Compound, Space group, Case, Theory, Remark, Result
Pt₉NbZr₂, P4/mmm, "Cu_Pt (site 2 of 4), 1 in 18", optPBE-vdW, "doubtful: the average over energy may be far from the value at the Fermi level itself, and can even change the other way", density of states within about 0.4 eV of the Fermi level 0.840 states/eV per atom
marcasite-type ruthenium dinitride, -, -, DFT-PBEsol, -, density of states within about 0.4 eV of the Fermi level 0.486 states/eV per atom
Cu8Al, I4/mmm, -, EAM (force field), -, shear modulus (Hill average) 50.97 GPa; Young's modulus (Hill average) 136.8 GPa; elastic constant C11 233.3 GPa; elastic constant C12 70.65 GPa; elastic constant C13 128.6 GPa; elastic constant C33 175.3 GPa
PdCoZr₄, P4/mcc, "(110) slab, 9.1 Å film", DFT-PBEsol, -, work function 3.34 eV
Sn₂GaIn₆, C2/m, "(001) slab, 10.1 Å film", DFT-HSE06, doubtful, work function 3.79 eV
ScIrCoIn, F-43m, "(110) surface, 6.7 Å film", PBEsol+DMFT, -, largest lasting moment of a d shell in the paramagnet 0.710 μB; largest instantaneous moment of a d shell 1.506 μB; mass enhancement of the quasiparticles 1.788
AlW, -, "(001) surface slab, about 11 Å thick, with Ga for the outermost Al", DFT (LDA), -, calculated band gap 0.00 eV
K₂RbFrCl₄, P2/m, -, DFT-r2SCAN, -, lattice constant a 8.052 Å; lattice constant b 4.630 Å; lattice constant c 8.135 Å; density 3.063 g/cm³; mean distance to the nearest neighbour 3.220 Å; β of the conventional cell 109.2 °
wurtzite-kesterite ZnAg₂SiS₄, -, "Sb_Si, 1 in 4", DFT-r2SCAN, -, net spin moment of the cell 1 μB; largest spin moment on one atom 0.203 μB
wolframite-type indium vanadate, P2/c, "Zr_V, 1 in 4", r2SCAN+D3(BJ)-ATM, doubtful, calculated widest gap near the Fermi level 1.589 eV
LaYSc2O6, Pmn21, "neutral La vacancy, 40-atom cell", r2SCAN+D3(BJ), -, calculated widest gap near the Fermi level 4.216 eV; calculated gap between filled and empty levels 0.308 eV
ZnIrLa, Pnma, -, DFT-PBEsol, -, lowest optical phonon at the zone centre (negative if imaginary) 52.86 cm⁻¹